rev-vdW-DF2 gives free-standing 2H-WSe2 monolayer with an Re interstitial inside the layer (remark: the same atoms are lower as another defect; not checked against measurements) a neutral-defect formation energy with μ_Re from hcp Re of 5.91 eV.

rev-vdW-DF2 gives free-standing 2H-MoSe2 ML with Cr at one Mo site and an H atom adsorbed beside it (remark: the same atoms are lower as another defect; its spin or shape changed in this method; not checked against measurements) a formation energy when neutral (from bcc Cr, H2 gas and bcc Mo) of 1.96 eV.